Calculated properties

compound  space group  case  functional  remark  enthalpy relative to the wurtzite phase [meV/atom]
AlN  Fm-3m  under 3 GPa  DFT (r2SCAN)  -  128.4
zinc-blende CdS  -  under 3 GPa  DFT (r2SCAN)  doubtful: it includes the strain energy of another functional's geometry  2.06